We ran a collision-limit estimate on r2SCAN-D4//PBE0-D3(BJ) on the gas-phase reaction Ga(tfac)3 → Ga(tfac)2 + tfac (tfac: trifluoroacetylacetonato) (remark: not checked against measurements) and found that its upper-limit estimate of log10(k_∞ / s⁻¹) at T = 200 °C is -20.2, its upper-limit estimate of log10(k_∞ / s⁻¹) at T = 300 °C is -12.9 and its upper-limit estimate of log10(k_∞ / s⁻¹) at T = 400 °C is -7.8.
When the gas-phase reaction RhCp(cod) → Rh(cod) + Cp (cod: 1,5-cyclooctadiene) is calculated with a collision-limit estimate on PBE0-D3(BJ) (remark: not checked against measurements), the upper-limit estimate of log10(k_∞ / s⁻¹) at T = 200 °C is -21.5, the upper-limit estimate of log10(k_∞ / s⁻¹) at T = 300 °C is -14.2 and the upper-limit estimate of log10(k_∞ / s⁻¹) at T = 400 °C is -9.0.
When the gas-phase reaction [LuBr3]2 → 2 LuBr3 is calculated with a collision-limit estimate on r2SCAN-D4//PBE0-D3(BJ) (remark: not checked against measurements), the upper-limit estimate of log10(k_∞ / s⁻¹) at T = 200 °C is -4.7, the upper-limit estimate of log10(k_∞ / s⁻¹) at T = 300 °C is -0.6 and the upper-limit estimate of log10(k_∞ / s⁻¹) at T = 400 °C is 2.4.
When the gas-phase reaction SeH(SMe) → SeH + SMe is calculated with a collision-limit estimate on ωB97M-V//PBE0-D3(BJ) (remark: not checked against measurements), the upper-limit estimate of log10(k_∞ / s⁻¹) at T = 200 °C is -8.0, the upper-limit estimate of log10(k_∞ / s⁻¹) at T = 300 °C is -3.7 and the upper-limit estimate of log10(k_∞ / s⁻¹) at T = 400 °C is -0.7.
We ran a collision-limit estimate on r2SCAN-D4//PBE0-D3(BJ) on the gas-phase reaction MoF(OH)4 → Mo(OH)4 + F (remark: not checked against measurements) and found that its upper-limit estimate of log10(k_∞ / s⁻¹) at T = 200 °C is -34.6, its upper-limit estimate of log10(k_∞ / s⁻¹) at T = 300 °C is -25.5 and its upper-limit estimate of log10(k_∞ / s⁻¹) at T = 400 °C is -19.0.
We ran a collision-limit estimate on ωB97M-V//PBE0-D3(BJ) on the gas-phase reaction Rh(acac)(chd) → Rh(chd) + acac (acac: acetylacetonato, chd: 1,3-cyclohexadiene) (remark: not checked against measurements; unsure, as CCSD(T) disagrees; a structure keeps a stray imaginary mode) and found that its upper-limit estimate of log10(k_∞ / s⁻¹) at T = 200 °C is -25.8, its upper-limit estimate of log10(k_∞ / s⁻¹) at T = 300 °C is -17.5 and its upper-limit estimate of log10(k_∞ / s⁻¹) at T = 400 °C is -11.7.
We ran a collision-limit estimate on ωB97M-V//PBE0-D3(BJ) on the gas-phase reaction HfCp2Br2 → HfCp2Br + Br (remark: not checked against measurements) and found that its upper-limit estimate of log10(k_∞ / s⁻¹) at T = 200 °C is -24.1, its upper-limit estimate of log10(k_∞ / s⁻¹) at T = 300 °C is -16.9 and its upper-limit estimate of log10(k_∞ / s⁻¹) at T = 400 °C is -11.9.
We ran a collision-limit estimate on r2SCAN-D4//PBE0-D3(BJ) on the gas-phase reaction TaCl4(hmds) → TaCl4 + hmds (hmds: bis(trimethylsilyl)amido) (remark: not checked against measurements) and found that its upper-limit estimate of log10(k_∞ / s⁻¹) at T = 200 °C is -16.8, its upper-limit estimate of log10(k_∞ / s⁻¹) at T = 300 °C is -10.1 and its upper-limit estimate of log10(k_∞ / s⁻¹) at T = 400 °C is -5.4.
When the gas-phase reaction Hf(NEt2)(OMe)3 → Hf(NEt2)(OMe)2 + OMe is calculated with a collision-limit estimate on CCSD(T)//PBE0-D3(BJ) (remark: not checked against measurements), the upper-limit estimate of log10(k_∞ / s⁻¹) at T = 200 °C is -36.0, the upper-limit estimate of log10(k_∞ / s⁻¹) at T = 300 °C is -26.3 and the upper-limit estimate of log10(k_∞ / s⁻¹) at T = 400 °C is -19.5.
We ran a collision-limit estimate on PBE0-D3(BJ) on the gas-phase reaction GaMe2(NiPr2) → GaMe2 + NiPr2 (remark: not checked against measurements) and found that its upper-limit estimate of log10(k_∞ / s⁻¹) at T = 200 °C is -14.3, its upper-limit estimate of log10(k_∞ / s⁻¹) at T = 300 °C is -8.3 and its upper-limit estimate of log10(k_∞ / s⁻¹) at T = 400 °C is -4.2.
We ran a collision-limit estimate on ωB97M-V//PBE0-D3(BJ) on the gas-phase reaction GaMe(OMe)2 → Ga(OMe)2 + Me (remark: not checked against measurements) and found that its upper-limit estimate of log10(k_∞ / s⁻¹) at T = 200 °C is -17.3, its upper-limit estimate of log10(k_∞ / s⁻¹) at T = 300 °C is -11.1 and its upper-limit estimate of log10(k_∞ / s⁻¹) at T = 400 °C is -6.8.
We ran a collision-limit estimate on r2SCAN-D4//PBE0-D3(BJ) on the gas-phase reaction NbF5(NH3) → NbF5 + NH3 (remark: not checked against measurements) and found that its upper-limit estimate of log10(k_∞ / s⁻¹) at T = 200 °C is 5.0, its upper-limit estimate of log10(k_∞ / s⁻¹) at T = 300 °C is 7.2 and its upper-limit estimate of log10(k_∞ / s⁻¹) at T = 400 °C is 8.7.
When the gas-phase reaction Ta(NEt)Br3 → Ta(NEt)Br2 + Br is calculated with a collision-limit estimate on PBE0-D3(BJ) (remark: not checked against measurements), the upper-limit estimate of log10(k_∞ / s⁻¹) at T = 200 °C is -27.3, the upper-limit estimate of log10(k_∞ / s⁻¹) at T = 300 °C is -19.5 and the upper-limit estimate of log10(k_∞ / s⁻¹) at T = 400 °C is -14.0.
When the gas-phase reaction [GaCl2(NEt2)]2 → 2 GaCl2(NEt2) is calculated with a collision-limit estimate on ωB97M-V//PBE0-D3(BJ) (remark: not checked against measurements), the upper-limit estimate of log10(k_∞ / s⁻¹) at T = 200 °C is -5.4, the upper-limit estimate of log10(k_∞ / s⁻¹) at T = 300 °C is -0.9 and the upper-limit estimate of log10(k_∞ / s⁻¹) at T = 400 °C is 2.3.
We ran a collision-limit estimate on CCSD(T)//PBE0-D3(BJ) on the gas-phase reaction YCl2(NMe2) → YCl2 + NMe2 (remark: not checked against measurements) and found that its upper-limit estimate of log10(k_∞ / s⁻¹) at T = 200 °C is -22.0, its upper-limit estimate of log10(k_∞ / s⁻¹) at T = 300 °C is -14.7 and its upper-limit estimate of log10(k_∞ / s⁻¹) at T = 400 °C is -9.7.
When the gas-phase reaction Cd(NH2)2 → Cd(NH2) + NH2 is calculated with a collision-limit estimate on PBE0-D3(BJ) (remark: not checked against measurements), the upper-limit estimate of log10(k_∞ / s⁻¹) at T = 200 °C is -12.5, the upper-limit estimate of log10(k_∞ / s⁻¹) at T = 300 °C is -7.2 and the upper-limit estimate of log10(k_∞ / s⁻¹) at T = 400 °C is -3.6.